First-principles data

Within DFT-r2SCAN, orthorhombic Ca3Ag6Ga5 (Pmmn, orthorhombic) is found to have an energy of formation of -0.32 eV per atom.
Within DFT-r2SCAN, monoclinic Co2Sb3Te (Pm, monoclinic) is found to have an energy of formation of -0.13 eV per atom.
Within DFT-r2SCAN, tetragonal UMn4Al8 (I4/mmm, tetragonal) is found to have an energy of formation of -0.31 eV per atom.
Within DFT-r2SCAN, tetragonal Fe2MnGe (P4/mmm, tetragonal) is found to have an energy of formation of -0.09 eV per atom.
orthorhombic Sc5As3 (Pnma, orthorhombic) was studied in DFT-r2SCAN, where its energy of formation equals -1.24 eV per atom.
orthorhombic BaNdGaO4 (P212121, orthorhombic) was studied in DFT-r2SCAN, where its energy of formation equals -2.96 eV per atom.
monoclinic Rb2CeTe3 (C2/m, monoclinic) was studied in r2SCAN+rVV10, where its energy of formation equals -1.39 eV per atom.
tetragonal Sc4Ru3Pd (P4/mmm, tetragonal) was studied in DFT-r2SCAN, where its energy of formation equals -0.71 eV per atom.
Within DFT-r2SCAN, orthorhombic Y5Ag2Si2 (Cmce, orthorhombic) is found to have an energy of formation of -0.54 eV per atom.
In2U3Se6 (C2/m) was studied in r2SCAN+rVV10, where its energy of formation equals -1.21 eV per atom.
orthorhombic Sr3Au9Ge2 (Pnnm, orthorhombic) was studied in DFT-r2SCAN, where its energy of formation equals -0.57 eV per atom.
Within DFT-r2SCAN, tetragonal FeRh3Al2 (P4/mmm, tetragonal) is found to have an energy of formation of -0.86 eV per atom.
Within DFT-r2SCAN, NiPt9Ga2 (P4/mmm) is found to have an energy of formation of -0.31 eV per atom.
Within DFT-r2SCAN, hexagonal CaAuSi (P63/mmc, hexagonal) is found to have an energy of formation of -0.71 eV per atom.
Within DFT-r2SCAN, monoclinic Ba2Pd(OH)6 (P21/c, monoclinic) is found to have an energy of formation of -1.60 eV per atom.
CoPd6Au (P4/mmm) was studied in DFT-r2SCAN, where its energy of formation equals -0.03 eV per atom.
Within DFT-r2SCAN, Ca5P3 (P63/mcm) is found to have an energy of formation of -1.27 eV per atom.
rhombohedral KIn2PuI6 (R3, rhombohedral) was studied in r2SCAN+U, where its energy of formation equals -1.13 eV per atom.
tetragonal CaRh4Sb2 (P42/mnm, tetragonal) was studied in DFT-r2SCAN, where its energy of formation equals -0.56 eV per atom.
Within DFT-r2SCAN, tetragonal tungsten bronze K2YNb5O15 is found to have an energy of formation of -2.96 eV per atom.
Within DFT-r2SCAN, tetragonal NbAgAu2 (P4/mmm, tetragonal) is found to have an energy of formation of -0.12 eV per atom.
Within r2SCAN+U, orthorhombic manganese sulfate (Pmn21, orthorhombic) is found to have an energy of formation of -1.84 eV per atom. When MnSO4 (Cmcm) is measured, the formation enthalpy is -254.6 kcal/mol, or -1.8401 eV/atom (298 K, evaluated from literature data).
triclinic C8H24La2O20P4 (P-1, triclinic) was studied in r2SCAN+rVV10, where its energy of formation equals -1.34 eV per atom.
triclinic C5H5O3N (P-1, triclinic) was studied in r2SCAN+rVV10, where its energy of formation equals -0.37 eV per atom.
trigonal Rb3ICl2 (P-3m1, trigonal) was studied in r2SCAN+rVV10, where its energy of formation equals -2.08 eV per atom.
Within DFT-r2SCAN, hexagonal Mg2PdIn (P63/mmc, hexagonal) is found to have an energy of formation of -0.46 eV per atom.
hexagonal Zr6NiBi2 (P-62m, hexagonal) was studied in DFT-r2SCAN, where its energy of formation equals -0.44 eV per atom.
ZrFe5Ga7 (Imm2) was studied in DFT-r2SCAN, where its energy of formation equals -0.24 eV per atom.
Within DFT-r2SCAN, Sr2ZnGe (P21/m) is found to have an energy of formation of -0.51 eV per atom.
hexagonal CaMgSn (P-62m, hexagonal) was studied in DFT-r2SCAN, where its energy of formation equals -0.65 eV per atom.
tetragonal FeRh9Ga2 (P4/mmm, tetragonal) was studied in DFT-r2SCAN, where its energy of formation equals -0.23 eV per atom.
Within r2SCAN+rVV10, trigonal W2MoTe2Se4 (P3m1, trigonal) is found to have an energy of formation of -0.45 eV per atom.